When MgPb2S3 (#71) is calculated with AM05, the conduction-band effective mass is 0.25 m0.
When Ca2AsF (#59) is calculated with r2SCAN meta-GGA, the conduction-band effective mass is 0.32 m0.
When Mg2Hg2Te3Se (#42) is calculated with DFT (PBEsol), the conduction-band effective mass is 0.06 m0.
We ran SCAN on PbCd3S2Te2 (#156) and found that its conduction-band effective mass is 0.20 m0.
We ran r2SCAN meta-GGA on CsLi2Bi (#59) and found that its conduction-band effective mass is 0.18 m0.
When NaLaAuSb (#216) is calculated with r2SCAN meta-GGA (remark: doubtful), the conduction-band effective mass is 0.20 m0.
When ZrGe2S2Se4 (#5) is calculated with r2SCAN+rVV10 (remark: doubtful: it relaxed to a cell whose proportions differ from the given one's by over 8%), the conduction-band effective mass is 0.51 m0.
We ran DFT (PBEsol) on Li2MgPbSe4 (#82) (remark: doubtful) and found that its conduction-band effective mass is 0.25 m0.
We ran DFT (PBEsol) on FrAg3S2 (P-3m1) (remark: doubtful) and found that its conduction-band effective mass is 0.44 m0.
We ran HSE06 hybrid DFT on LiYAuAl (#216) and found that its conduction-band effective mass is 0.48 m0.
When MgCdZnMoO6 (#146) is calculated with r2SCAN meta-GGA (remark: doubtful), the conduction-band effective mass is 1.59 m0.
We ran TASK on Rb2TiCl4Br2 (I4/mmm) (remark: doubtful) and found that its conduction-band effective mass is 3.32 m0.
When CsKGeCl6 (#216) is calculated with DFT-LDA, the conduction-band effective mass is 0.54 m0.
We ran HSE06 hybrid DFT on Cs2ZnF4 (I4/mmm) and found that its conduction-band effective mass is 0.45 m0.
When Zn2Cd2SSe2Te (#38) is calculated with r2SCAN meta-GGA, the conduction-band effective mass is 0.12 m0.
We ran HLE17 on CuAgAl2S2Se2 (#1) and found that its conduction-band effective mass is 0.24 m0.
When SrAl2C2 (P-3m1) is calculated with TASK, the conduction-band effective mass is 0.35 m0.
We ran HSE06 hybrid DFT on Li2Ag2SeTe (P-6m2) and found that its conduction-band effective mass is 0.11 m0.
When TlPbTeCl (R3m) is calculated with rSCAN, the conduction-band effective mass is 0.21 m0.
We ran HSE06 hybrid DFT on Ga3Al2P4N (#160) and found that its conduction-band effective mass is 0.15 m0.
We ran r2SCAN meta-GGA on BeAg2IBr3 (#8) and found that its conduction-band effective mass is 0.30 m0.
We ran rVV10 on Pb2TeBr2 (#166) and found that its conduction-band effective mass is 0.22 m0.
When SnTl2Se2O8 (#166) is calculated with WC, the conduction-band effective mass is 0.52 m0.
When Sc2MoN4 (Fddd) is calculated with optB88-vdW, the conduction-band effective mass is 0.39 m0.
We ran DFT (PBEsol) on CsNa2Au3Br6 (#12) and found that its conduction-band effective mass is 0.41 m0.
We ran r2SCAN meta-GGA on LiTiPdGa (#216) and found that its conduction-band effective mass is 2.39 m0.
We ran HSE06 hybrid DFT on CaBeF4 (#88) and found that its conduction-band effective mass is 0.56 m0.
When Ba4SbBiO (#107) is calculated with DFT (PBEsol), the conduction-band effective mass is 0.16 m0.
We ran DFT (PBEsol) on Zn3S2Te (#156) (remark: doubtful: the gap is so narrow that the bands may be inverted) and found that its conduction-band effective mass is 0.11 m0.
We ran DFT (PBEsol) on Cs2NaLiTeSe (#24) and found that its conduction-band effective mass is 0.24 m0.
When Sr2ScNbO6 (C2/m) is calculated with DFT (PBEsol), the conduction-band effective mass is 0.70 m0.
We ran rVV10 on CdSnGeO2Br2 (#8) and found that its conduction-band effective mass is 0.45 m0.